Simulation summary

* *AlHCl2 → *AlCl2 + *H on NiAl(100) (Al-terminated): RPBE//rev-vdW-DF2 (remark: this method puts whole depositions too far uphill) reaction energy (each species adsorbed separately) -0.17 eV
* the reaction cyclo[CCH2CHCHCHCHCH2CH]* → cyclo[CCCH2CHCHCHCHCH2]* + H* on Al/Cu-terminated θ-CuAl2(101): RPBE//rev-vdW-DF2 (remark: not checked against measurements; the surface itself rearranges) reaction energy (each species adsorbed separately) 0.43 eV
* CC(O)CCHO(ads) → CC(O)CCO(ads) + H(ads) on the Ir(100) surface: rev-vdW-DF2 (remark: not checked against measurements) reaction energy (each species adsorbed separately) 0.15 eV
* decomposition of adsorbed SiBr$_{3}$Cl to adsorbed SiBr$_{3}$ and adsorbed Cl on silicon-terminated HfSi(210) (indexed with b < c < a): rev-vdW-DF2 (remark: not checked against measurements) reaction energy (each species adsorbed separately) -2.38 eV
* dissociation of adsorbed HCOOH into adsorbed CHOH and O on F-precovered Mo(321) (10.8 F atoms per nm²), 1.11 nm² cell: optB88-vdW//rev-vdW-DF2 (remark: not checked against measurements) reaction energy (each species adsorbed separately) -0.53 eV
* a-Si$_{3}$N$_{4}$ surface model with 4.3 NH$_{2}$ sites and 4.3 NH sites per nm², etch step (*N)2(*NH)SiF + HF(g) + HF(g) → (*N)(*NH)SiF2 + *NH + HF(g) (HF breaking the Si-N back bond (to *N), with a second HF as the proton's relay), at the Si that starts bonded to F at 1.61, N at 1.70, N at 1.78 and N at 1.82 Å, whose 1.78 Å bond breaks, 1.16 nm² cell: RPBE//r2SCAN+rVV10 (remark: not checked against measurements; one patch of a glass that a learned potential made; one site of one small amorphous model; the surface is metastable, as it has a lower form) reaction energy (from the separated reactants to the separated products, at the best site found) -1.71 eV
* acac transfer from adsorbed Al(acac)(CH$_{3}$)$_{2}$ to the Al/Ru-terminated RuAl(110) surface to leave adsorbed Al(CH$_{3}$)$_{2}$, acac: acetylacetonate: r2SCAN+rVV10//rev-vdW-DF2 (remark: this method puts whole depositions too far uphill; the slab's lower magnetic state isn't used) reaction energy (each species adsorbed separately) 0.58 eV
* MgF$_{2}$(110) slab, ligand transfer F* + HBr → Br* + HF, which hands Br to a top Mg atom (originally bonded to 5 F), 1.58 nm² cell: HSE06-D3(BJ)//r2SCAN+rVV10 (remark: not checked against measurements; the ligand ends on another atom) reaction energy (from the separated reactants to the separated products) 0.21 eV
* reaction AlCl* + H* → Al* + HCl* on Al-terminated D023-ZrAl3(110): rev-vdW-DF2 (remark: this method puts whole depositions too far uphill) reaction energy (each species adsorbed separately) 1.50 eV
* Ge(111) with one H bonded to every outermost Ge atom, etch step (*Ge)SiCl3 + Cl(g) → *Ge• + SiCl4(g) (Cl• breaking the last Si-Ge back bond, from the Si side), 1.25 nm² cell: r2SCAN+rVV10 (remark: not checked against measurements; its electronic state is in doubt; without the halogen atom's spin-orbit coupling) reaction energy (from the separated reactants to the separated products) -1.71 eV, reaction energy (from the separated reactants to the adsorbed products, before desorption) -1.97 eV
* fluorinated β-Ga$_{2}$O$_{3}$ (010) surface with an F coverage of 11.6 nm⁻², ligand transfer F* + TiCl4 → Cl* + TiFCl3, which hands Cl to a top Ga atom (originally bonded to 3 F and 2 O; already with 1 Cl in place of as many F), 1.37 nm² cell: rev-vdW-DF2//r2SCAN+rVV10 (remark: not checked against measurements; the ligand ends on another atom; the surface is metastable, as it has a lower form) reaction energy (from the most strongly bound state found to the separated products) 1.03 eV
* the reaction cyclo[CCCHCHCH]* → CCHCHCHC* on Rh(100): rev-vdW-DF2 (remark: not checked against measurements) reaction energy (each species adsorbed separately) -0.73 eV
* Zn(C$_{2}$H$_{5}$)F* → ZnF* + C$_{2}$H$_{5}$* on Pt(111): rev-vdW-DF2 (remark: this method puts whole depositions too far uphill) reaction energy (each species adsorbed separately) -1.18 eV
* the reaction Si2H6* → SiH3SiH2* + H* on Si-terminated tetragonal MoSi2(112) precovered with 3.6 (Cp) per nm², 1.65 nm² cell: r2SCAN+rVV10//rev-vdW-DF2 (remark: not checked against measurements; the search may have missed a lower arrangement of the layer) reaction energy (each species adsorbed separately) 0.00 eV
* surface step SiCl$_{2}$OC(CH$_{3}$)(CHC(CH$_{3}$)(O))* → SiClOC(CH$_{3}$)(CHC(CH$_{3}$)(O))* + Cl* on the Co/Si-terminated CoSi$_{2}$(110) surface: optB88-vdW//rev-vdW-DF2 (remark: not checked against measurements) reaction energy (each species adsorbed separately) -0.03 eV
* the reaction SiIOCH(CH3)2* → SiOCH(CH3)2* + I* on Si-terminated C49-TiSi2(021) (axes a < c < b): RPBE//rev-vdW-DF2 (remark: not checked against measurements) reaction energy (each species adsorbed separately) -0.67 eV
* SiHCl$_{3}$* → SiCl$_{3}$* + H* on a RuSi(110) slab (CsCl type, Ru/Si-terminated) with a preadsorbed Si coverage of 14.4 nm⁻², 0.97 nm² cell: optB88-vdW//rev-vdW-DF2 (remark: not checked against measurements; the surface itself rearranges) reaction energy (each species adsorbed separately) -0.66 eV
* CHNH$_{2}$* → NH$_{2}$* + CH* on Si/Ti-terminated Ti$_{5}$Si$_{3}$(0001): RPBE//rev-vdW-DF2 (remark: not checked against measurements; the program warned about an electronic state) reaction energy (each species adsorbed separately) -0.95 eV
* reaction Cu(P(CH3)3)(acac)* → Cu(CH3C(O)CHC(CH2)O)(P(CH3)3)* + H* on Cu(111), acac: acetylacetonate: r2SCAN+rVV10//rev-vdW-DF2 (remark: this method puts whole depositions too far uphill) reaction energy (each species adsorbed separately) 0.06 eV
* reaction Hf(CH3O)(MeCp)2* → Hf(MeCp)2* + CH3O* on Hf/N-terminated HfN(100): r2SCAN+rVV10//rev-vdW-DF2 (remark: this method puts whole depositions too far uphill) reaction energy (each species adsorbed separately) 0.30 eV
* splitting of surface-bound C$_{2}$H$_{2}$ into 2 surface-bound CH fragments on aluminum-terminated Ni$_{2}$Al$_{3}$(10$\bar{1}$1): RPBE//rev-vdW-DF2 (remark: not checked against measurements) reaction energy (each species adsorbed separately) -1.43 eV
* conversion of adsorbed HCOOH to adsorbed CHOH plus adsorbed oxygen on Ru(0001) covered beforehand by 1.3 DMPD per nm², 1.59 nm² cell, dmpd: 2,4-dimethylpentadienyl: r2SCAN+rVV10//rev-vdW-DF2 (remark: not checked against measurements; an adsorbed state may be short-lived) reaction energy (each species adsorbed separately) -0.65 eV
* a-SiO$_{2}$ surface, OH coverage 4.1 nm⁻², reaction O-H* + O-Cu(dmap)* → (O)2Cu* + Hdmap (later ligand exchange; following O-H* + Cu(dmap)2 → O-Cu(dmap)* + Hdmap; the grafted Cu is bonded to one O of the surface; dmap = 1-dimethylamino-2-propoxo), 1.45 nm² cell: rev-vdW-DF2//r2SCAN+rVV10 (remark: not checked against measurements; one patch of a glass that a learned potential made) reaction energy (to the separated products, at the best site found) 2.34 eV
* amorphous silicon oxycarbide with 9% C and no H (modelled as Si42C10O64), reaction Si-C + HBr → Si-Br + H-C of one molecule with one Si-C bond, mean over 3 typical bonds: r2SCAN on r2SCAN+rVV10 geometries (remark: the same calculation in r2SCAN+rVV10 missed its lab check on reaction energies; the glass is a bond-switching model) reaction energy (from the free gas and the empty glass, negative if favourable) 1.49 eV
* hydroxylated α-Al$_{2}$O$_{3}$(0001) with 15.3 bridging OH per nm², reaction O-H* + O-La(OH)2* → (O)2La(OH)* + H2O (condensation; following O-H* + LaCp3 → O-La(C5H5)2* + CpH and then O-La(C5H5)2* + H2O → O-La(C5H5)(OH)* + CpH and then O-La(C5H5)(OH)* + H2O → O-La(OH)2* + CpH; the grafted La is bonded to one O and two OH of the surface), 1.37 nm² cell: r2SCAN+rVV10 (remark: not checked against measurements) reaction energy (to the separated products) 1.55 eV, reaction energy (to the separated products, at the best site found) 1.31 eV, reaction energy (to the adsorbed products, before desorption) 0.47 eV, desorption energy of the gaseous product 1.08 eV
* SnO$_{2}$ in the amorphous state, reaction Sn-O + H2O → Sn-OH + H-O of one molecule with one Sn-O bond, lowest found in a search over such bonds: PBE0-D3(BJ) on r2SCAN+rVV10 geometries (remark: the same calculation in r2SCAN+rVV10 missed its lab check on reaction energies; a learned potential made the glass; the search is unsure in glasses with a metal; the attacked bond doesn't fully break) reaction energy (from the free gas and the empty glass, negative if favourable) -1.65 eV
* elementary step SiF$_{2}$N(CH$_{3}$)$_{2}$* + * → N(CH$_{3}$)$_{2}$* + SiF$_{2}$* on Si-terminated Mo$_{5}$Si$_{3}$(110): r2SCAN+rVV10//rev-vdW-DF2 (remark: not checked against measurements) reaction energy (each species adsorbed separately) -0.16 eV
* reaction Al(CH3)(Cp)* → Al(CH3)* + (Cp)* on Al/Cu-terminated η2-CuAl(001) (axes b < c < a): r2SCAN+rVV10//rev-vdW-DF2 (remark: this method puts whole depositions too far uphill) reaction energy (each species adsorbed separately) -0.29 eV
* amorphous ZrO2, reaction Zr-O + CH3OH → Zr-OCH3 + H-O of one molecule with one Zr-O bond, at one 2.02 Å bond picked for a low transition state, with the attacked Zr bonded to 6 O, and the leaving O to 3 Zr at angles of 130° and 132° to the bond: rev-vdW-DF2 on r2SCAN+rVV10 geometries (remark: the same calculation in r2SCAN+rVV10 missed its lab check on reaction energies; a learned potential made the glass; other bonds change too; the search is unsure in glasses with a metal; the attacked bond doesn't fully break) reaction energy (from the free gas and the empty glass, negative if favourable) 0.51 eV
* H transfer from adsorbed CH$_{2}$C(CH$_{2}$)NH to the Ni/Si-terminated NiSi(010) surface (unit cell with b < a < c) to give CH$_{2}$C(CH$_{2}$)N* and H*: optB88-vdW//rev-vdW-DF2 (remark: not checked against measurements) reaction energy (each species adsorbed separately) 0.03 eV
* Zn$_{2}$SiO$_{4}$ in the amorphous state, reaction Zn-O + H2 → Zn-H + H-O of one molecule with one Zn-O bond, at one 2.01 Å bond picked for a low product, with the attacked Zn bonded to 5 O, and the leaving O to 1 Si and 2 Zn at angles of 95° and 140° to the bond: r2SCAN on r2SCAN+rVV10 geometries (remark: the same calculation in r2SCAN+rVV10 missed its lab check on reaction energies; a learned potential made the glass; other bonds change too; the search is unsure in glasses with a metal; reducing the cations instead may be far more favourable) reaction energy (from the free gas and the empty glass, negative if favourable) -0.53 eV
* fluorine-terminated silicon (110) with one Si-F bond per top-layer atom, etch step (*Si)(*SiF)SiF2 + F(g) → (*Si)SiF3 + *SiF• (F• breaking the Si-Si chain bond; once the site has reacted with 1 F2), 1.25 nm² cell: HSE06-D3(BJ)//r2SCAN+rVV10 (remark: not checked against measurements) reaction energy (from the separated reactants to the product) -3.73 eV